Relaxed structures from a DFT study of Re at the coincidence interface of Rh(111) with Ti-terminated TiN(111)

They can include metastable forms and reference structures, such as a clean host or a free molecule. Learned potentials proposed many of the starting structures, and made any amorphous part.

A periodic cell (ReRh107), relaxed in r2SCAN:
108
Lattice="11.4019 0 0 0 11.4019 0 0 0 11.4019" pbc="T T T"
Rh 0.008 -0.001 0
Rh 3.792 0 0.001
Re 7.601 0 0
Rh 1.9 1.9 0.001
Rh 5.718 1.883 -0.001
Rh 9.484 1.883 0
Rh 0.014 3.815 0
Rh 3.786 3.815 -0.001
Rh 7.601 3.808 0
Rh 1.9 5.7 0
Rh 5.701 5.7 0
Rh 9.5 5.701 0
Rh 0.014 7.586 0.001
Rh 3.785 7.586 0
Rh 7.6 7.594 0
Rh 1.9 9.502 0
Rh 5.717 9.519 0
Rh 9.484 9.519 0.001
Rh 1.9 0 1.9
Rh 5.717 0 1.883
Rh 9.485 0 1.884
Rh 3.804 1.9 1.9
Rh 7.601 1.883 1.884
Rh 11.398 1.899 1.9
Rh 1.9 3.798 1.903
Rh 5.701 3.797 1.9
Rh 9.501 3.797 1.9
Rh 3.802 5.7 1.903
Rh 7.601 5.701 1.9
Rh 11.399 5.701 1.903
Rh 1.9 7.603 1.903
Rh 5.701 7.604 1.9
Rh 9.501 7.605 1.9
Rh 3.804 9.502 1.9
Rh 7.601 9.518 1.883
Rh 11.398 9.502 1.9
Rh 0.014 0 3.815
Rh 3.786 -0.001 3.815
Rh 7.601 0 3.808
Rh 1.9 1.902 3.799
Rh 5.701 1.9 3.797
Rh 9.501 1.899 3.798
Rh 3.802 3.799 3.799
Rh 7.6 3.814 3.815
Rh 11.4 3.799 3.799
Rh 1.9 5.7 3.802
Rh 5.698 5.701 3.798
Rh 9.504 5.7 3.799
Rh 3.802 7.603 3.799
Rh 7.601 7.586 3.815
Rh 11.4 7.602 3.799
Rh 1.9 9.498 3.799
Rh 5.701 9.502 3.797
Rh 9.501 9.502 3.798
Rh 1.9 0 5.701
Rh 5.701 0 5.701
Rh 9.501 0 5.701
Rh 3.801 1.902 5.701
Rh 7.601 1.899 5.701
Rh 11.4 1.902 5.701
Rh 1.9 3.801 5.701
Rh 5.698 3.799 5.701
Rh 9.504 3.799 5.701
Rh 0 5.701 5.701
Rh 3.799 5.701 5.701
Rh 7.601 5.7 5.701
Rh 1.9 7.6 5.701
Rh 5.698 7.602 5.701
Rh 9.503 7.603 5.701
Rh 3.802 9.499 5.701
Rh 7.6 9.502 5.701
Rh 11.4 9.499 5.701
Rh 0.014 0 7.587
Rh 3.786 -0.001 7.587
Rh 7.601 0 7.594
Rh 1.9 1.903 7.603
Rh 5.701 1.899 7.605
Rh 9.5 1.9 7.605
Rh 3.802 3.799 7.603
Rh 7.6 3.815 7.587
Rh 11.4 3.799 7.603
Rh 1.9 5.701 7.6
Rh 5.698 5.701 7.603
Rh 9.504 5.7 7.604
Rh 3.802 7.602 7.603
Rh 7.601 7.587 7.587
Rh 11.4 7.603 7.603
Rh 1.899 9.499 7.603
Rh 5.701 9.502 7.604
Rh 9.501 9.502 7.605
Rh 1.9 0 9.502
Rh 5.717 0 9.518
Rh 9.484 0 9.518
Rh 3.804 1.899 9.502
Rh 7.6 1.883 9.518
Rh 11.398 1.9 9.502
Rh 1.9 3.798 9.499
Rh 5.701 3.797 9.502
Rh 9.501 3.797 9.502
Rh 3.802 5.701 9.499
Rh 7.6 5.701 9.503
Rh 11.399 5.701 9.499
Rh 1.899 7.603 9.499
Rh 5.701 7.605 9.502
Rh 9.5 7.605 9.502
Rh 3.803 9.502 9.502
Rh 7.6 9.518 9.518
Rh 11.398 9.502 9.502

A periodic cell (ReRh108), relaxed in r2SCAN:
109
Lattice="11.4019 0 0 0 11.4019 0 0 0 11.4019" pbc="T T T"
Rh 0.03 0.005 0.038
Rh 3.766 0.005 0.034
Rh 1.898 5.716 -0.001
Re 1.89 1.3 1.905
Rh 7.597 1.926 1.903
Rh 4.111 1.99 1.904
Rh 11.077 1.994 1.903
Rh 1.898 3.899 1.905
Rh 5.749 3.903 1.905
Rh 9.445 3.905 1.903
Rh 3.802 5.717 1.902
Rh 7.598 5.718 1.904
Rh 11.394 5.716 1.906
Rh 5.741 7.549 1.904
Rh 1.897 7.621 1.903
Rh 9.456 7.551 1.904
Rh 4.036 9.406 1.904
Rh 11.162 9.409 1.906
Rh 7.597 9.499 1.904
Rh 1.901 10.502 1.903
Rh 5.742 11.394 1.905
Rh 9.452 11.395 1.903
Rh 0.027 0.005 3.773
Rh 3.765 0.005 3.772
Rh 7.598 0.009 3.818
Rh 3.815 3.826 3.822
Rh 7.597 3.822 3.818
Rh 11.381 3.823 3.822
Rh 1.897 5.717 3.809
Rh 5.71 5.717 3.825
Rh 9.486 5.717 3.826
Rh 3.809 7.602 3.817
Rh 7.598 7.606 3.814
Rh 11.387 7.602 3.816
Rh 5.722 9.505 3.828
Rh 9.474 9.506 3.829
Rh 5.737 1.918 3.851
Rh 9.458 1.918 3.854
Rh 1.894 9.408 4.042
Rh 1.899 1.991 4.122
Rh 5.704 0.005 5.71
Rh 9.491 0.004 5.712
Rh 3.846 1.917 5.745
Rh 7.598 1.908 5.715
Rh 11.349 1.919 5.745
Rh 5.71 3.819 5.717
Rh 9.485 3.82 5.717
Rh 3.817 5.717 5.717
Rh 7.598 5.715 5.718
Rh 11.378 5.718 5.717
Rh 1.897 7.55 5.747
Rh 5.708 7.614 5.715
Rh 9.488 7.614 5.715
Rh 3.821 9.505 5.729
Rh 7.598 9.513 5.704
Rh 11.374 9.507 5.729
Rh 1.896 3.903 5.757
Rh 1.897 11.394 5.75
Rh 3.811 0.009 7.605
Rh 7.598 0.005 7.605
Rh 11.385 0.009 7.605
Rh 1.897 1.925 7.605
Rh 5.708 1.908 7.605
Rh 9.488 1.907 7.605
Rh 3.812 3.821 7.605
Rh 7.598 3.805 7.605
Rh 11.384 3.822 7.605
Rh 1.897 5.718 7.605
Rh 5.711 5.715 7.605
Rh 9.485 5.716 7.605
Rh 3.807 7.605 7.605
Rh 7.598 7.627 7.605
Rh 11.388 7.608 7.605
Rh 1.897 9.499 7.605
Rh 5.697 9.514 7.604
Rh 9.499 9.514 7.605
Rh 5.704 0.004 9.498
Rh 9.492 0.004 9.5
Rh 3.846 1.917 9.465
Rh 7.598 1.908 9.495
Rh 11.351 1.919 9.466
Rh 5.71 3.819 9.492
Rh 9.486 3.819 9.492
Rh 1.896 3.904 9.453
Rh 3.818 5.717 9.493
Rh 7.598 5.715 9.492
Rh 11.379 5.719 9.493
Rh 1.897 7.551 9.463
Rh 5.708 7.613 9.494
Rh 9.488 7.615 9.495
Rh 3.823 9.506 9.479
Rh 7.598 9.513 9.505
Rh 11.374 9.506 9.481
Rh 1.897 11.395 9.46
Rh 1.899 1.992 11.089
Rh 1.897 9.409 11.167
Rh 7.598 0.009 11.392
Rh 5.736 1.918 11.357
Rh 9.457 1.919 11.357
Rh 3.815 3.825 11.388
Rh 7.597 3.822 11.392
Rh 11.38 3.825 11.387
Rh 5.71 5.718 11.384
Rh 9.486 5.718 11.385
Rh 3.809 7.603 11.394
Rh 7.598 7.607 11.395
Rh 11.387 7.602 11.394
Rh 5.722 9.506 11.38
Rh 9.474 9.506 11.382

A periodic cell (N39ReRh95Ti52), relaxed in r2SCAN with the first 42 atoms held:
187
Lattice="10.7495 0 0 -5.3747 9.3093 0 5.3747 -3.1031 22.6404" pbc="T T T"
N -0.007 6.211 18.443
N 8.236 -2.382 18.465
N 11.131 -1.672 18.489
N 14.062 -0.972 18.465
N 6.213 -0.243 18.474
N 9.096 0.505 18.489
N 11.999 1.18 18.489
N 4.157 1.887 18.52
N 7.029 2.67 18.52
N 9.928 3.368 18.465
N 2.043 4.051 18.474
N 4.915 4.766 18.52
N 7.847 5.515 18.474
Ti 10.742 0.004 19.644
Ti 12.8 -2.107 19.669
Ti 4.987 -1.451 19.657
Ti 7.885 -0.723 19.669
Ti 2.906 0.68 19.663
Ti 5.868 1.402 19.665
Ti 8.7 2.19 19.663
Ti 11.541 2.843 19.669
Ti 3.639 3.527 19.665
Ti 6.594 4.395 19.665
Ti 9.505 5.058 19.657
Ti 1.61 5.716 19.657
Ti 4.495 6.453 19.663
Rh 3.951 -0.752 21.787
Rh 6.628 -0.761 21.791
Rh 9.431 -0.79 21.755
Rh 12.085 -0.733 21.755
Rh 8.003 1.464 21.804
Rh 10.709 1.537 21.755
Rh 2.626 1.647 21.804
Rh 9.418 3.81 21.787
Rh 1.387 3.95 21.791
Rh 8.087 6.134 21.791
Rh -0.007 6.211 21.763
Rh 5.473 6.212 21.804
Rh 2.733 6.264 21.787
Rh 5.28 1.582 21.918
Rh 6.732 3.795 21.918
Rh 4.089 3.946 21.918
Rh -0.026 1.54 1.424
Rh 8.065 1.534 1.41
Rh 2.665 1.557 1.411
Rh 5.39 1.554 1.408
Rh -1.389 3.874 1.437
Rh 1.3 3.858 1.433
Rh 4.018 3.865 1.406
Rh 6.705 3.898 1.407
Rh 2.709 6.176 1.449
Rh 5.385 6.224 1.411
Rh -2.692 6.254 1.44
Rh 1.382 8.514 1.44
Rh 4.051 8.52 1.424
Rh -4.033 8.562 1.425
Rh -1.332 8.574 1.445
Rh -0.004 6.21 1.476
Rh 1.341 0.786 3.618
Rh 4.035 0.792 3.617
Rh 6.719 0.776 3.615
Rh 9.399 0.772 3.617
Rh -0.019 3.098 3.619
Rh 2.675 3.106 3.595
Rh 5.372 3.103 3.61
Rh 8.052 3.103 3.598
Rh -1.355 5.433 3.625
Rh 1.342 5.42 3.626
Rh 4.038 5.418 3.618
Rh 6.716 5.432 3.615
Rh 2.697 7.748 3.624
Rh -2.684 7.776 3.624
Rh 0.006 7.758 3.611
Rh 5.382 7.759 3.616
Rh 2.682 -0.005 5.806
Rh 5.391 0.024 5.825
Rh 8.085 -0.002 5.802
Rh 10.75 0.004 5.819
Rh 1.344 2.315 5.804
Rh 4.047 2.31 5.83
Rh 6.704 2.325 5.837
Rh 9.399 2.331 5.806
Rh -0.009 4.647 5.799
Rh 2.686 4.633 5.799
Rh 5.365 4.663 5.803
Rh 8.046 4.66 5.799
Rh -1.343 6.994 5.793
Rh 1.35 6.983 5.794
Rh 4.029 6.976 5.815
Rh 6.711 6.989 5.811
Rh 0.002 6.208 7.941
Rh 9.414 -0.792 8.013
Rh 12.107 -0.76 8.015
Rh 4.086 -0.739 7.989
Rh 6.75 -0.748 7.977
Rh 2.731 1.541 8.012
Re 5.4 1.562 7.973
Rh 8.036 1.572 8.011
Rh 10.734 1.551 8.013
Rh 1.336 3.836 7.973
Rh 4.041 3.829 8.001
Rh 6.683 3.872 8.002
Rh 9.363 3.898 7.98
Rh 2.686 6.162 7.983
Rh 5.362 6.186 8.011
Rh 8.04 6.237 7.975
Rh 1.291 5.365 10.134
Rh -1.358 5.516 10.138
Rh 4.116 0.759 10.245
Rh 6.794 0.758 10.246
Rh -0.102 3.099 10.248
Rh 0.099 7.727 10.163
Rh 9.406 0.738 10.301
Rh 1.316 0.791 10.304
Rh 2.64 3.043 10.284
Rh 5.376 3.104 10.273
Rh 8.032 3.183 10.283
Rh 3.988 5.364 10.27
Rh 6.703 5.503 10.271
Rh 2.748 7.67 10.254
Rh -2.632 7.845 10.255
Rh 5.412 7.777 10.301
Ti 4.862 -1.393 12.399
Ti 7.827 -0.676 12.399
Ti 10.739 0.003 12.416
Ti 2.843 0.738 12.396
Ti 5.74 1.464 12.397
Ti 8.683 2.115 12.391
Ti 0.86 2.867 12.397
Ti 3.744 3.604 12.409
Ti 6.609 4.265 12.409
Ti 9.509 4.926 12.395
Ti 1.713 5.795 12.396
Ti 4.566 6.474 12.392
Ti 7.405 7.132 12.399
N 0.44 4.554 13.539
N -1.675 6.65 13.541
N 1.2 7.432 13.543
N 9.482 -1.171 13.57
N 12.387 -0.492 13.57
N 4.52 0.255 13.584
N 7.417 0.981 13.589
N 10.352 1.681 13.57
N 2.496 2.394 13.596
N 5.366 3.109 13.613
N 8.26 3.802 13.588
N 3.312 5.269 13.586
N 6.179 5.951 13.595
Ti -0.012 6.211 14.745
Ti 11.142 -1.671 14.792
Ti 3.287 -0.958 14.776
Ti 6.185 -0.225 14.771
Ti 9.086 0.496 14.791
Ti 11.99 1.192 14.793
Ti 4.132 1.91 14.786
Ti 7.02 2.637 14.786
Ti 9.925 3.345 14.775
Ti 2.065 4.066 14.774
Ti 4.944 4.776 14.787
Ti 7.843 5.486 14.777
Ti 2.882 6.941 14.777
N 12.801 -2.152 16.026
N 4.95 -1.429 16.014
N 7.841 -0.7 16.024
N 10.741 0.005 16.03
N 2.89 0.712 16.035
N 5.782 1.44 16.045
N 8.68 2.162 16.034
N 11.578 2.869 16.026
N 3.713 3.582 16.046
N 6.603 4.301 16.046
N 9.504 5.017 16.015
N 1.643 5.738 16.014
N 4.528 6.451 16.035
Ti 6.601 -1.898 17.273
Ti 9.49 -1.181 17.267
Ti 12.394 -0.486 17.268
Ti 4.547 0.236 17.287
Ti 7.445 0.97 17.285
Ti 10.34 1.682 17.268
Ti 2.477 2.377 17.285
Ti 5.368 3.108 17.316
Ti 8.264 3.834 17.286
Ti 0.414 4.543 17.273
Ti 3.29 5.253 17.288
Ti 6.18 5.976 17.284
Ti 9.086 6.68 17.273

A periodic cell (N39ReRh95Ti52), relaxed in r2SCAN with the first 42 atoms held:
187
Lattice="10.7495 0 0 -5.3747 9.3093 0 5.3747 -3.1031 22.6404" pbc="T T T"
N -0.007 6.211 18.443
N 8.236 -2.382 18.465
N 11.131 -1.672 18.489
N 14.062 -0.972 18.465
N 6.213 -0.243 18.474
N 9.096 0.505 18.489
N 11.999 1.18 18.489
N 4.157 1.887 18.52
N 7.029 2.67 18.52
N 9.928 3.368 18.465
N 2.043 4.051 18.474
N 4.915 4.766 18.52
N 7.847 5.515 18.474
Ti 10.742 0.004 19.644
Ti 12.8 -2.107 19.669
Ti 4.987 -1.451 19.657
Ti 7.885 -0.723 19.669
Ti 2.906 0.68 19.663
Ti 5.868 1.402 19.665
Ti 8.7 2.19 19.663
Ti 11.541 2.843 19.669
Ti 3.639 3.527 19.665
Ti 6.594 4.395 19.665
Ti 9.505 5.058 19.657
Ti 1.61 5.716 19.657
Ti 4.495 6.453 19.663
Rh 3.951 -0.752 21.787
Rh 6.628 -0.761 21.791
Rh 9.431 -0.79 21.755
Rh 12.085 -0.733 21.755
Rh 8.003 1.464 21.804
Rh 10.709 1.537 21.755
Rh 2.626 1.647 21.804
Rh 9.418 3.81 21.787
Rh 1.387 3.95 21.791
Rh 8.087 6.134 21.791
Rh -0.007 6.211 21.763
Rh 5.473 6.212 21.804
Rh 2.733 6.264 21.787
Rh 5.28 1.582 21.918
Rh 6.732 3.795 21.918
Rh 4.089 3.946 21.918
Rh -0.028 1.545 1.422
Rh 8.063 1.538 1.411
Rh 2.663 1.563 1.413
Rh 5.388 1.557 1.406
Rh -1.391 3.881 1.44
Rh 1.299 3.863 1.439
Rh 4.015 3.869 1.405
Rh 6.704 3.903 1.4
Rh 2.707 6.181 1.447
Rh 5.382 6.228 1.411
Rh -2.692 6.259 1.433
Rh 1.379 8.517 1.439
Rh 4.048 8.525 1.424
Rh -4.034 8.567 1.423
Rh -1.332 8.578 1.446
Rh -0.004 6.214 1.483
Rh 1.336 0.792 3.615
Rh 4.03 0.8 3.616
Rh 6.714 0.784 3.615
Rh 9.399 0.779 3.618
Rh -0.029 3.108 3.603
Rh 2.68 3.108 3.616
Rh 5.377 3.116 3.588
Rh 8.042 3.109 3.613
Rh -1.361 5.441 3.625
Rh 1.34 5.424 3.629
Rh 4.038 5.425 3.618
Rh 6.714 5.442 3.611
Rh -2.691 7.777 3.604
Rh 0.001 7.774 3.628
Rh 2.698 7.755 3.622
Rh 5.381 7.766 3.617
Rh 2.684 0.026 5.829
Rh 5.393 0.011 5.796
Rh 8.072 0.018 5.811
Rh 10.737 0.003 5.81
Rh 1.348 2.312 5.828
Rh 4.011 2.318 5.835
Rh 6.712 2.345 5.804
Rh 9.403 2.34 5.806
Rh -0.013 4.652 5.792
Rh 2.679 4.655 5.796
Rh 5.36 4.657 5.805
Rh 8.043 4.674 5.804
Rh -1.356 7.006 5.792
Rh 1.346 6.986 5.798
Rh 4.031 6.984 5.813
Rh 6.707 7.002 5.805
Rh -0.005 6.22 7.94
Rh 6.752 -0.758 7.974
Rh 9.413 -0.78 8.013
Rh 4.053 -0.722 7.982
Rh 12.114 -0.729 8.018
Re 2.703 1.558 7.997
Rh 5.37 1.573 7.996
Rh 8.053 1.581 8.01
Rh 10.753 1.561 8.014
Rh 1.335 3.836 7.977
Rh 4.009 3.843 7.998
Rh 6.687 3.9 7.996
Rh 9.368 3.911 7.979
Rh 2.683 6.169 7.981
Rh 5.358 6.2 8.011
Rh 8.034 6.25 7.973
Rh 1.276 5.383 10.14
Rh -1.364 5.53 10.14
Rh 0.082 7.748 10.144
Rh 4.101 0.775 10.238
Rh 2.626 3.072 10.244
Rh 2.739 7.681 10.248
Rh 9.406 0.747 10.302
Rh 1.312 0.803 10.275
Rh 6.785 0.769 10.27
Rh -0.107 3.115 10.265
Rh 5.371 3.114 10.311
Rh 8.028 3.188 10.261
Rh 3.978 5.377 10.267
Rh 6.697 5.512 10.268
Rh 5.405 7.789 10.304
Rh -2.635 7.854 10.272
Ti 4.868 -1.402 12.399
Ti 7.824 -0.672 12.394
Ti 10.734 -0.002 12.418
Ti 2.847 0.733 12.39
Ti 5.751 1.461 12.406
Ti 8.681 2.115 12.389
Ti 0.859 2.862 12.4
Ti 3.756 3.601 12.406
Ti 6.605 4.261 12.404
Ti 9.513 4.923 12.394
Ti 1.719 5.788 12.397
Ti 4.566 6.473 12.394
Ti 7.406 7.129 12.4
N 0.443 4.55 13.54
N -1.673 6.647 13.542
N 1.203 7.429 13.541
N 9.484 -1.171 13.569
N 12.387 -0.496 13.568
N 4.52 0.249 13.576
N 7.42 0.98 13.594
N 10.35 1.679 13.57
N 2.499 2.391 13.592
N 5.365 3.107 13.618
N 8.261 3.802 13.585
N 3.317 5.267 13.586
N 6.179 5.949 13.595
Ti -0.01 6.208 14.746
Ti 11.143 -1.674 14.793
Ti 3.289 -0.96 14.775
Ti 6.184 -0.227 14.771
Ti 9.086 0.495 14.791
Ti 11.993 1.19 14.79
Ti 4.131 1.904 14.785
Ti 7.022 2.639 14.788
Ti 9.926 3.342 14.775
Ti 2.07 4.063 14.771
Ti 4.944 4.775 14.789
Ti 7.843 5.483 14.774
Ti 2.882 6.941 14.775
N 12.802 -2.153 16.025
N 4.95 -1.431 16.014
N 7.842 -0.702 16.025
N 10.741 0.005 16.029
N 2.891 0.71 16.034
N 5.782 1.439 16.045
N 8.681 2.161 16.035
N 11.58 2.867 16.024
N 3.714 3.58 16.045
N 6.603 4.301 16.046
N 9.504 5.016 16.015
N 1.645 5.736 16.014
N 4.528 6.45 16.035
Ti 6.602 -1.899 17.273
Ti 9.491 -1.181 17.267
Ti 12.395 -0.487 17.268
Ti 4.547 0.235 17.288
Ti 7.445 0.969 17.284
Ti 10.34 1.681 17.267
Ti 2.476 2.378 17.283
Ti 5.367 3.107 17.315
Ti 8.264 3.834 17.286
Ti 0.414 4.542 17.273
Ti 3.29 5.254 17.287
Ti 6.181 5.975 17.284
Ti 9.086 6.679 17.272

A periodic cell (N39ReRh95Ti52), relaxed in r2SCAN with the first 42 atoms held:
187
Lattice="10.7495 0 0 -5.3747 9.3093 0 5.3747 -3.1031 22.6404" pbc="T T T"
N -0.007 6.211 18.443
N 8.236 -2.382 18.465
N 11.131 -1.672 18.489
N 14.062 -0.972 18.465
N 6.213 -0.243 18.474
N 9.096 0.505 18.489
N 11.999 1.18 18.489
N 4.157 1.887 18.52
N 7.029 2.67 18.52
N 9.928 3.368 18.465
N 2.043 4.051 18.474
N 4.915 4.766 18.52
N 7.847 5.515 18.474
Ti 10.742 0.004 19.644
Ti 12.8 -2.107 19.669
Ti 4.987 -1.451 19.657
Ti 7.885 -0.723 19.669
Ti 2.906 0.68 19.663
Ti 5.868 1.402 19.665
Ti 8.7 2.19 19.663
Ti 11.541 2.843 19.669
Ti 3.639 3.527 19.665
Ti 6.594 4.395 19.665
Ti 9.505 5.058 19.657
Ti 1.61 5.716 19.657
Ti 4.495 6.453 19.663
Rh 3.951 -0.752 21.787
Rh 6.628 -0.761 21.791
Rh 9.431 -0.79 21.755
Rh 12.085 -0.733 21.755
Rh 8.003 1.464 21.804
Rh 10.709 1.537 21.755
Rh 2.626 1.647 21.804
Rh 9.418 3.81 21.787
Rh 1.387 3.95 21.791
Rh 8.087 6.134 21.791
Rh -0.007 6.211 21.763
Rh 5.473 6.212 21.804
Rh 2.733 6.264 21.787
Rh 5.28 1.582 21.918
Rh 6.732 3.795 21.918
Rh 4.089 3.946 21.918
Rh -0.029 1.548 1.416
Rh 8.065 1.54 1.4
Rh 2.664 1.564 1.409
Rh 5.388 1.559 1.405
Rh -1.39 3.881 1.44
Rh 1.299 3.864 1.44
Rh 4.016 3.871 1.407
Rh 6.703 3.903 1.407
Rh 2.708 6.18 1.446
Rh 5.383 6.229 1.41
Rh -2.693 6.259 1.437
Rh 1.379 8.517 1.438
Rh 4.048 8.525 1.425
Rh -4.033 8.567 1.421
Rh -1.332 8.579 1.445
Rh -0.004 6.214 1.48
Rh 1.328 0.797 3.595
Rh 4.032 0.798 3.612
Rh 6.723 0.788 3.592
Rh 9.397 0.78 3.612
Rh -0.023 3.105 3.618
Rh 2.68 3.107 3.614
Rh 5.372 3.109 3.608
Rh 8.044 3.108 3.615
Rh -1.361 5.434 3.609
Rh 1.338 5.429 3.627
Rh 4.038 5.43 3.615
Rh 6.716 5.444 3.614
Rh -2.689 7.786 3.619
Rh 0.003 7.776 3.626
Rh 2.695 7.759 3.622
Rh 5.381 7.771 3.616
Rh 2.695 0.005 5.825
Rh 5.364 0.005 5.83
Rh 8.068 0.019 5.799
Rh 10.749 0.013 5.809
Rh 1.335 2.32 5.802
Rh 4.029 2.34 5.799
Rh 6.717 2.341 5.803
Rh 9.398 2.341 5.811
Rh 2.677 4.645 5.804
Rh -0.017 4.662 5.792
Rh 5.366 4.662 5.81
Rh 8.047 4.68 5.8
Rh -1.354 7.02 5.81
Rh 1.358 6.982 5.786
Rh 4.028 6.994 5.812
Rh 6.697 6.998 5.802
Rh -0.015 6.242 7.937
Rh 6.738 -0.759 7.963
Rh 9.413 -0.779 8.012
Re 4.073 -0.738 7.963
Rh 12.122 -0.744 8.014
Rh 2.719 1.538 8.009
Rh 5.384 1.553 7.994
Rh 8.049 1.581 8.008
Rh 10.732 1.563 8.011
Rh 1.323 3.855 7.974
Rh 4.026 3.861 7.995
Rh 6.696 3.908 7.997
Rh 9.364 3.92 7.981
Rh 2.684 6.173 7.977
Rh 5.363 6.206 8.008
Rh 8.051 6.277 7.98
Rh 1.277 5.391 10.137
Rh 0.078 7.754 10.117
Rh 4.097 0.788 10.243
Rh -0.103 3.119 10.248
Rh -1.364 5.537 10.162
Rh 2.734 7.681 10.245
Rh -2.641 7.864 10.239
Rh 1.31 0.809 10.314
Rh 6.785 0.768 10.28
Rh 9.402 0.751 10.296
Rh 2.63 3.068 10.268
Rh 5.37 3.114 10.293
Rh 8.027 3.195 10.262
Rh 3.982 5.38 10.259
Rh 6.696 5.516 10.272
Rh 5.404 7.789 10.3
Ti 4.859 -1.397 12.398
Ti 7.829 -0.675 12.395
Ti 10.741 -0.001 12.414
Ti 2.848 0.724 12.397
Ti 5.752 1.458 12.403
Ti 8.681 2.112 12.387
Ti 0.863 2.858 12.396
Ti 3.752 3.599 12.4
Ti 6.607 4.257 12.404
Ti 9.512 4.919 12.398
Ti 1.722 5.782 12.395
Ti 4.568 6.47 12.39
Ti 7.406 7.12 12.402
N 0.445 4.547 13.539
N -1.672 6.644 13.541
N 1.201 7.425 13.532
N 9.484 -1.175 13.567
N 12.388 -0.499 13.569
N 4.523 0.248 13.581
N 7.421 0.977 13.594
N 10.351 1.677 13.568
N 2.5 2.388 13.592
N 5.368 3.105 13.617
N 8.261 3.798 13.587
N 3.318 5.264 13.585
N 6.183 5.948 13.594
Ti -0.009 6.207 14.744
Ti 11.143 -1.674 14.79
Ti 3.289 -0.964 14.776
Ti 6.186 -0.231 14.77
Ti 9.089 0.493 14.79
Ti 11.992 1.187 14.791
Ti 4.133 1.904 14.785
Ti 7.023 2.635 14.788
Ti 9.927 3.339 14.775
Ti 2.071 4.061 14.772
Ti 4.947 4.775 14.786
Ti 7.844 5.481 14.775
Ti 2.881 6.939 14.773
N 12.802 -2.155 16.025
N 4.951 -1.433 16.014
N 7.843 -0.703 16.024
N 10.742 0.003 16.03
N 2.891 0.709 16.034
N 5.783 1.437 16.045
N 8.682 2.16 16.035
N 11.58 2.866 16.024
N 3.715 3.579 16.045
N 6.604 4.299 16.046
N 9.505 5.014 16.014
N 1.645 5.735 16.013
N 4.529 6.449 16.034
Ti 6.602 -1.899 17.273
Ti 9.491 -1.183 17.267
Ti 12.395 -0.487 17.268
Ti 4.547 0.235 17.286
Ti 7.445 0.968 17.284
Ti 10.34 1.681 17.267
Ti 2.476 2.377 17.284
Ti 5.368 3.107 17.315
Ti 8.265 3.833 17.286
Ti 0.415 4.542 17.273
Ti 3.29 5.253 17.287
Ti 6.181 5.975 17.285
Ti 9.086 6.678 17.273
